Calculated properties

formula  space group  system  theory  remark  result
AgLa2Rh2  P2/m  -2.4% biaxial strain in the (001) plane  hybrid DFT (HSE06)  -  calculated band gap Eg 0.00 eV
Cu2SnSeTe2  Cmc21  -  DFT (PBEsol)  -  heat of formation -0.12 eV atom⁻¹
H4P3Ra4Sb  R3m  -  r²SCAN+rVV10  -  calculated Eg^dir 1.001 eV
ScSnTe  P4/nmm  +0.5% biaxial strain in the (001) plane  DFT (PBEsol)  -  lattice constant a 4.072 Å; lattice parameter c 8.814 Å; theoretical density 6.618 g/cm³; mean nearest-neighbour (NN) spacing 2.964 Å; distance from tellurium to the closest atom in its first coordination shell 3.006 Å; longest Te bond length in the first coordination shell 3.061 Å
NaO2Tl  R3m  -  PET-OMAD-S (machine-learned potential)  -  average volume per atom 13.9 Å³/atom
Co3Ge2Sn  P6/mmm  -  MACE-MPA-0 (machine-learned potential)  -  isotropic shear modulus μ (Hill approximation) 88.66 GPa; VRH Young's modulus 226.1 GPa; single-crystal elastic constant C11 307.2 GPa; single-crystal elastic constant C12 109.7 GPa; single-crystal elastic constant C13 92.46 GPa; single-crystal elastic constant C33 303.6 GPa
Ag2RhTi  I4/mmm  -  rev-vdW-DF2  -  density of electronic states g(E) within roughly 0.2 eV on either side of the Fermi level 0.449 states/eV per atom; average Fermi velocity 3.911 10⁵ m/s
C4Si3Ti  Amm2  -2% biaxial strain in the (001) plane  GFN1-xTB (tight binding)  -  average volume per atom 11.1 Å³/atom
Gd3OSc  Pm-3m  -1.2% biaxial strain in the (001) plane  hybrid DFT (HSE06)  not the ground state  calculated band gap Eg 0.00 eV
F6FeNb  Fm-3m  -  DFT (r2SCAN)  -  heat of formation -2.90 eV atom⁻¹
Cl4K2S  I4/mmm  -  DFT (PBEsol)  doubtful  electron band mass 0.79 m₀
S3SeTaW  P3m1  -  r²SCAN+D3(BJ)  without LO-TO splitting  highest Γ-point phonon frequency 421 cm^-1
BeCdSe2  I-42d  -  DFT (PBEsol)  -  polarization-averaged long-wavelength refractive index 2.641
Sc2C (discandium carbide)  R-3m  -  MACE-MPA-0 (machine-learned potential)  -  average volume per atom 17.4 Å³/atom
LiSbSe2  R-3m  -  GAM  -  electron band mass 0.18 m₀
CdMg2Se4Zn  Amm2  -  DFT (r2SCAN)  without LO-TO splitting  highest Γ-point phonon frequency 302 cm^-1